First-principles data

[HSE06+D3(BJ)//r2SCAN+rVV10] 2-atom Re cluster on H-passivated Si(111) with one H per surface Si atom, best structure found, including reacted configurations (remark: the same calculation in r2SCAN+rVV10 missed its lab check; it reacts with the surface, and a lower structure may well be missing): E_b = (E_slab + n E_atom − E_cluster/slab)/n = 4.22 eV